OS₂Sb₂, two-dimensional crystal, uniaxially strained in-plane by +4.8%, normal to a shortest lattice vector, remaining dimensions unchanged by GGA-PBEsol -> E_vac − E_CBM 3.47 eV
MoSe₂, two-dimensional crystal, biaxially strained in plane by -3% by HSE -> E_vac − E_CBM 3.62 eV
SSe₅Zr₃, two-dimensional crystal by GGA-PBE -> E_vac − E_CBM 5.13 eV
Ga2TeSe, sheet, -0.5% biaxial strain in its plane by GGA-PBEsol (remark: doubtful) -> E_vac − E_CBM 4.08 eV
GaIn₃SSe₃, two-dimensional crystal, biaxially strained in plane by +1.5% by r²SCAN -> E_vac − E_CBM 4.55 eV
GeS₂Sn, two-dimensional crystal by HSEsol (remark: doubtful) -> E_vac − E_CBM 3.58 eV
GaS, two-dimensional crystal by PBEsol+D3 -> E_vac − E_CBM 3.73 eV
GaI₃, two-dimensional crystal, using the InI₃ cell parameters by GGA-PBE -> E_vac − E_CBM 4.95 eV